When the (010) surface of ZrNbNiP [P21/m] (8.9 Å film) is calculated with HISS, the density of states N(E) averaged over approximately E$_F$ ± 0.2 eV is 0.584 states/eV per atom.